Calculated properties

crystal; symmetry; case; method; remark; result
Ir4Cu3O12; Im-3; Mn_Ir, 1 in every 8 substituted; r²SCAN; -; "density of states within about 0.4 eV of the Fermi energy 0.529 states/eV per atom; degree of spin polarisation around E_F 21.40 %; maximum local spin moment 2.708 μ_B"
LaYGa2; P4/mmm; Y_Ga[0], cell size N_atoms = 32; GGA-PBEsol; -; density of states within about 0.4 eV of the Fermi energy 0.726 states/eV per atom
Fe3Si; P4/mmm; v_Si[0], cell size N_atoms = 32; optPBE-vdW; -; "density of states within about 0.4 eV of the Fermi energy 0.984 states/eV per atom; degree of spin polarisation around E_F 10.12 %; net spin magnetisation per cell 29.81 μ_B; maximum local spin moment 2.266 μ_B"
La2Cu4P3; I-4m2; -; GGA-PBEsol; -; density of states within about 0.4 eV of the Fermi energy 0.463 states/eV per atom
LiIrBi2O6; R3; Ge_Bi (site 2 of 2), 1 in every 6 substituted; BLYP; -; density of states within about 0.4 eV of the Fermi energy 0.410 states/eV per atom
Hf5Ir3; P6_3/mcm; -; rev-vdW-DF2; -; density of states within about 0.4 eV of the Fermi energy 0.863 states/eV per atom
LuCr4Al8; I4/mmm; -; MS-PBEl; doubtful: the cells may be in different spin or electronic states, so their differences needn't come from the stated change; "density of states within about 0.4 eV of the Fermi energy 0.576 states/eV per atom; degree of spin polarisation around E_F -5.41 %; maximum local spin moment 0.914 μ_B"
CoNiCu2; P-6m2; Zn_Co, 25% Zn substitution; HSE; -; "density of states within about 0.4 eV of the Fermi energy 0.253 states/eV per atom; degree of spin polarisation around E_F -9.23 %; net spin magnetisation per cell 9.532 μ_B; maximum local spin moment 2.132 μ_B"
Ag2Cr2TiSe6; P-31m; -; GGA-PBEsol; -; "density of states within about 0.4 eV of the Fermi energy 0.275 states/eV per atom; degree of spin polarisation around E_F 17.12 %; maximum local spin moment 2.846 μ_B"
Ag3Zn4Al2; C2/m; -; HSE; -; density of states within about 0.4 eV of the Fermi energy 0.260 states/eV per atom
L21 NbNi2Sn; -; v_Nb[0], cell size N_atoms = 32; AM05; doubtful; density of states within about 0.4 eV of the Fermi energy 0.623 states/eV per atom
Ba2HfFeO6; Fm-3m; v_Ba[0], cell size N_atoms = 30; GGA-PBEsol; -; "density of states within about 0.4 eV of the Fermi energy 0.245 states/eV per atom; degree of spin polarisation around E_F -91.08 %; net spin magnetisation per cell 8 μ_B; maximum local spin moment 1.984 μ_B"
Au9AgIn2; P4/mmm; v_Au[0] (site 4 of 4), cell size N_atoms = 24; GGA-PBEsol; -; density of states within about 0.4 eV of the Fermi energy 0.319 states/eV per atom
L12 NbRu3; -; Si_Ru, 1 in every 24 substituted; HSE; -; density of states within about 0.4 eV of the Fermi energy 0.795 states/eV per atom
Y2IrGa3; P6_3/mmc; Ge_Ga, 1 in every 18 substituted; TASK; -; density of states within about 0.4 eV of the Fermi energy 0.438 states/eV per atom
Rh2AgSn4; R-3m; Pt_Rh, 1 in every 8 substituted; HSE; -; density of states within about 0.4 eV of the Fermi energy 0.328 states/eV per atom